Simulation summary

* Be3H4F2 (space group C2, monoclinic): HSE calculated smallest valence-to-conduction band separation at the same k-point 7.84 eV, mass density 1.40 g/cc, signed distance to the hull of all other phases (positive above) 49 meV atom⁻¹
* YCu3Te3 (space group R-3, rhombohedral): HSE calculated smallest valence-to-conduction band separation at the same k-point 1.76 eV; vs experiment: YCu3Te3 (trigonal, P-3): band gap = 0.72 eV (thermal gap from conductivity)
* TlYI4 (space group P2/c, monoclinic): r²SCAN calculated smallest valence-to-conduction band separation at the same k-point 3.30 eV
* K2TlTaTe4 (space group I-42m, tetragonal): HSE calculated smallest valence-to-conduction band separation at the same k-point 1.96 eV
* HgAl2Te4 (space group I-42m, tetragonal): HSE calculated smallest valence-to-conduction band separation at the same k-point 2.04 eV
* Cs2RbCrO4 (space group P2_1, monoclinic): r2SCAN+U calculated smallest valence-to-conduction band separation at the same k-point 0.75 eV
* Na2TiPoO6 (space group R-3, rhombohedral): r²SCAN calculated smallest valence-to-conduction band separation at the same k-point 1.55 eV
* Cs2KGaP2 (space group Ibam, orthorhombic): HSE calculated smallest valence-to-conduction band separation at the same k-point 1.71 eV
* CsLu3O5 (space group Pmmm): HSE calculated smallest valence-to-conduction band separation at the same k-point 5.58 eV
* AlSiCN (space group P3m1, trigonal): HSE calculated smallest valence-to-conduction band separation at the same k-point 3.39 eV
* Ba2AuO2I (space group R-3m, rhombohedral): HSE calculated smallest valence-to-conduction band separation at the same k-point 3.46 eV, mass density 6.06 g/cc
* Be3NbN3 (space group P-6m2): HSE calculated smallest valence-to-conduction band separation at the same k-point 2.26 eV
* KLiMn2O4 (space group Immm, orthorhombic): r2SCAN+U+rVV10 calculated smallest valence-to-conduction band separation at the same k-point 2.77 eV
* Cs2GeSi (space group P-42m, tetragonal): HSE calculated smallest valence-to-conduction band separation at the same k-point 0.84 eV
* Rb3TeBr (space group R3c, rhombohedral): HSE calculated smallest valence-to-conduction band separation at the same k-point 2.44 eV
* SrSiOS2 (space group P2_1/c, monoclinic): HSE calculated smallest valence-to-conduction band separation at the same k-point 5.16 eV